Calculations on an O atom (bonded to 1 In, 1 Ga and 1 Zn; 2.77 Å from the defect) at interstitial H (charge -1; as a hydroxyl; nearest metals Zn at 2.4 Å, In at 2.6 Å, In at 3.0 Å, Ga at 3.2 Å and Ga at 3.2 Å) in low-density a-InGaZnO₄ model with ρ = 5.24 g·cm⁻³ with HSE06 on r²SCAN geometries (remark: such values missed their lab check; a learned potential made the glass; metals trap two of the electrons, and in HSE06 such forms are almost never as stable as charge +1; includes a lasting rearrangement of the glass) yield a quadrupole coupling C_Q of ¹⁷O of 5.34 MHz.

With r²SCAN-D4//ωB97X-D3(BJ), we obtain for gaseous Ta(OH) (name: hydroxotantalum) (remark: not checked against measurements) a vertical ionization energy of 6.59 eV, a vertical electron affinity of 0.53 eV, an adiabatic electron affinity of 0.69 eV and an anion vertical detachment energy of 0.61 eV.

Calculations on the OH adlayer on Mo/Si-terminated t-MoSi₂(110) (simulation cell of 1.25 nm² in the surface plane) with r²SCAN+rVV10//rev-vdW-DF2 (remark: not checked against measurements; at best metastable in rev-vdW-DF2) yield a mean formation energy per adsorbate (8.0 per nm², against H2O(g) and H2(g)) of -0.75 eV, a mean formation energy per adsorbate (11.2 per nm², against H2O(g) and H2(g)) of -0.74 eV, a mean formation energy per adsorbate (12.8 per nm², against H2O(g) and H2(g)) of -0.70 eV, a mean formation energy per adsorbate (13.6 per nm², against H2O(g) and H2(g)) of -0.63 eV and a mean formation energy per adsorbate (16.8 per nm², against H2O(g) and H2(g)) of -0.37 eV.

Calculations on a surface Ru atom (bonded to O and 9 Ru, and to 2 C and W of the adsorbate; 0.9 Å below the adsorbate-free surface's top heavy atom) beside reacted W(CO)6 (split into C5O5W (on Ru) and CO (on Ru)) on (2×2)-O/Ru(0001) (0.25 ML, hcp hollow) (coverage = 0.99/nm2) with r²SCAN+rVV10 (remark: other products may be lower) yield a bond length Ru-O of 2.04 Å, a shortest bond length Ru-Ru of 2.64 Å, a longest bond length Ru-Ru of 2.83 Å, a bond length Ru-C (to the adsorbate) of 2.30 Å and a bond length Ru-W (to the adsorbate) of 2.84 Å.

Calculations on bis(ethylcyclopentadienyl)ruthenium adsorbed on a full inhibitor layer of (dimethylamino)trimethylsilane (bound by SiMe3(NMe2) + H* → SiC3H9* + C2H7N; 3.4 per nm²) on Si(100)-(2×1) surface with one OH and one H per dimer and all OH groups aligned on one side of the row (lateral cell area: 1.18 nm²) with transition-state theory on HSE06-D3(BJ)//r²SCAN+rVV10 (remark: not checked against measurements; crowded by its periodic images; with estimated vibrations) yield a Arrhenius activation energy of molecular desorption (250 °C) of 0.57 eV, a log10 of the rate constant of molecular desorption in s⁻¹ (150 °C) of 11.4 and a log10 of the rate constant of molecular desorption in s⁻¹ (250 °C) of 12.7.

Calculations on diffusion of the Al self-interstitial along the coincidence interface of Al3Sc(111) with Ti(0001) (domain matching at 1:4 surface unit cells, 0° twist, Ti carrying strains of -1.6% and -1.6%) with RPBE (remark: the same calculation in r2SCAN missed its lab check; an idealized interface; metastable, as the host can rebuild around the defect) yield a migration barrier (along [10-1]) of 0.10 eV, a migration barrier (along [-12-1]) of 0.10 eV, a migration barrier in the easiest direction minus the bulk's of 0.04 eV and a migration barrier in the easiest direction minus the bulk's, plus the segregation energy of -0.66 eV.

With r²SCAN on HSE06 geometries, we obtain for the (N_{O}–N_{O}) defect complex in α-Al₂O₃ in R3̄c, rhombohedral (charge -1, spin 1/2, about C1 symmetry, nucleus: N with 4 Al at 1.84 to 1.99 Å, part of the defect, 2.61 Å from the atom with the most spin) a quadrupole coupling eQVzz/h of ¹⁴N of 2.36 MHz and a net spin on the atom (in its Voronoi cell) of 0.269 electrons.

Calculations on Si-doped t-HfO₂ (P42/nmc, 6.25% Si on cation sites) (in-plane lattice fixed to the polar phase's (001) plane at -2% biaxial strain, most stable orientation of this phase, one Hf₃₀Si₂O₆₄ special quasirandom structure) with DFT (PBEsol) (remark: not checked against measurements; the tetragonal cell is distorted, and is tetragonal only on average) yield a mean optical permittivity of 4.98.

With r²SCAN+rVV10//rev-vdW-DF2, we obtain for the reaction MoCl* → Mo* + Cl* on Mo(111) (remark: the same calculation in rev-vdW-DF2 missed its lab check) an activation barrier from the adsorbed reactant of 0.41 eV.

With RPBE, we obtain for the clean Ti-terminated TiN(111) surface with an adsorbed Pd_5 cluster (lowest total energy among the structures sampled, no cluster-surface reaction) (remark: the same calculation in r2SCAN+rVV10 missed its lab check; a larger cell may hold a lower, longer shape; the slab's magnetism may be an artefact) a binding energy per atom against free atoms (positive if bound) of 4.10 eV and an energy to split into adsorbed clusters of 3 and 2 atoms of 0.24 eV.

With DFT (r2SCAN), we obtain for an H atom (neighbours In at 1.87 Å (which has 4 O), In at 2.02 Å (6 O), In at 2.16 Å (5 O); nearest O at 2.28 and 2.29 Å) at interstitial H (charge -1; as H on metal; nearest metals In at 1.9 Å, In at 2.0 Å, In at 2.2 Å, In at 3.2 Å and Zn at 3.3 Å) in a-InZnO (In:Zn = 5:1) (remark: such values missed their lab check, which had only other elements; a learned potential made the glass; usually not the lowest form at this charge) a quadrupole coupling C_Q of ²H of 0.047 MHz and a field-gradient asymmetry η of 0.75.

With harmonic transition-state theory on rev-vdW-DF2, we obtain for the reaction SiH3OCH(CH3)2* → SiH2OCH(CH3)2* + H* on Si-terminated C49-TiSi2(021) (axes a < c < b) (remark: this method missed its lab check on barriers; the barrier may be too low, as DFT didn't follow the whole path) a log10 of the forward rate constant in s⁻¹ (200 °C) of 11.2, a log10 of the forward rate constant in s⁻¹ (300 °C) of 11.4, a log10 of the forward rate constant in s⁻¹ (400 °C) of 11.5, a log10 of the backward rate constant in s⁻¹ (300 °C, per site at unit coverages) of 3.1 and a log10 of the reaction probability per collision from the gas (300 °C) of -1.2.

Calculations on the gas-phase ion-pair formation e⁻ + BMe2(NMe3) → BMe(NMe3)⁺ + CH3⁻ + e⁻ with CCSD(T)//ωB97X-D3(BJ) (remark: not checked against measurements) yield a thermochemical threshold energy at 0 K of 8.90 eV.

With r²SCAN+rVV10, we obtain for the etch step (*O)3Si(NH2) + H2O(g) → (*O)2Si(NH2)(OH) + *OH (H2O breaking the Si-O back bond) on (101) surface of α-cristobalite SiO₂ with a single-silanol density of 4.9 nm⁻² (periodic slab with a lateral area of 1.63 nm²) a change in the cell's outward dipole (with the products adsorbed, from the surface before the step) of -0.03 e Å.

Calculations on scandium-doped GaN, hexagonal BN-like polymorph with planarity enforced, 50% cation-site doping (in-plane cell vectors of the wurtzite phase's (0001) plane scaled by +1% biaxial strain, one special quasi-random Ga₂₄Sc₂₄N₄₈ cell) with r²SCAN+rVV10 yield a mean Bader charge of Ga of 1.67 e, a mean Bader charge of Sc of 1.88 e and a mean Bader charge of N of -1.77 e.

Calculations on tetragonal YBi₂Cu₂O₄Se₂ in I4/mmm, tetragonal (r2SCAN lattice parameters and atomic positions) with hybrid DFT (HSE06) yield a product ρλ of resistivity and mean free path (constant mean free path, along a) of 32.3 ×10⁻¹⁶ Ω m², a product ρλ of resistivity and mean free path (constant mean free path, along c) of 2120 ×10⁻¹⁶ Ω m² and a product ρλ of resistivity and mean free path (constant mean free path, from the conductivity's mean over directions) of 48.0 ×10⁻¹⁶ Ω m².